Formula & Case & Functional & Remark & Result \\
\hline
aqueous-phase reaction between H$_{2}$O and W(O)$_{2}$(OH)(NHW(O)$_{2}$(OH)) producing W(O)$_{2}$(OH)(NH$_{2}$) and W(O)$_{2}$(OH)$_{2}$ & undissociated solutes at 1 mol L⁻¹ in pure water, no explicit solvent molecules & LC-ωPBE-D3(BJ)/SMD//B3LYP-D4 & checked against only a few measurements & Gibbs energy of reaction at 25 °C -50.9 kJ/mol \\
HF + SiH$_{2}$(NH$_{2}$)$_{2}$ → SiHF(NH$_{2}$)$_{2}$ + H$_{2}$ (in water) & undissociated solutes at 1 mol L⁻¹ in pure water, no explicit solvent molecules & LC-ωPBE-D3(BJ)/SMD//B3LYP-D4 & checked against only a few measurements; the continuum hydrates HF too weakly & Gibbs energy of reaction at 25 °C -127.2 kJ/mol \\
the aqueous reaction HF + Si(OH)2(CH2OH)(OSiH3) → SiF(OH)2(CH2OH) + SiH3(OH) & undissociated molecules at 1 mol/L in pure water, no explicit solvent & ωB97M-V/C-PCM//B3LYP-D4 & checked against only a few measurements & Gibbs energy of reaction at 25 °C -28.1 kJ/mol \\
S(O)$_{2}$(OH)(OOH) + SiH$_{3}$(GeH$_{3}$) → H$_{2}$SO$_{4}$ + GeH$_{2}$(OH)(SiH$_{3}$) (in water) & undissociated solutes at 1 mol L⁻¹ in pure water, no explicit solvent molecules & ωB97M-V/C-PCM//B3LYP-D4 & checked against only a few measurements & Gibbs energy of reaction at 25 °C -365.8 kJ/mol \\
reaction between H$_{3}$PO$_{4}$ and Sn(OH)$_{3}$(OSnF$_{3}$) in aqueous solution giving SnF$_{3}$(OP(O)(OH)$_{2}$) and Sn(OH)$_{4}$ & undissociated solutes at 1 mol L⁻¹ in pure water, no explicit solvent molecules & ωB97M-V/SMD//B3LYP-D4 & checked against only a few measurements & Gibbs energy of reaction at 25 °C 10.0 kJ/mol; electronic energy of reaction 15.4 kJ/mol \\
Si(OH)(NH$_{2}$)$_{3}$ + H$_{2}$O$_{2}$ → NH$_{3}$ + Si(OH)(NH$_{2}$)$_{2}$(OOH) (in water) & undissociated solutes at 1 mol L⁻¹ in pure water, no explicit solvent molecules & ωB97M-V/SMD//B3LYP-D4 & checked against only a few measurements & Gibbs energy of reaction at 25 °C -32.5 kJ/mol; electronic energy of reaction -32.3 kJ/mol \\
HOCl + SiH$_{2}$(OH)(GeH$_{3}$) → HCl + SiH$_{2}$(OH)(OGeH$_{3}$) (in water) & undissociated solutes at 1 mol L⁻¹ in pure water, no explicit solvent molecules & r2SCAN-D4/SMD//B3LYP-D4 & checked against only a few measurements & Gibbs energy of reaction at 25 °C -369.5 kJ/mol \\
aqueous-phase reaction between H$_{2}$O$_{2}$ and SnF$_{3}$(OSi(OH)$_{3}$) producing SnF$_{3}$(OOH) and Si(OH)$_{4}$ & undissociated solutes at 1 mol L⁻¹ in pure water, no explicit solvent molecules & ωB97M-V/SMD//B3LYP-D4 & checked against only a few measurements & Gibbs energy of reaction at 25 °C 21.3 kJ/mol; electronic energy of reaction 30.1 kJ/mol \\